Ba3LaY3O9 [R3, no. 146] was studied in GGA-PBEsol (remark: doubtful: the cell and its end members may not have kept one structure), where its energy relative to the composition-weighted average of Ba3Y4O9 and Ba3La4O9 in their R3 forms equals 1.872 meV per atom.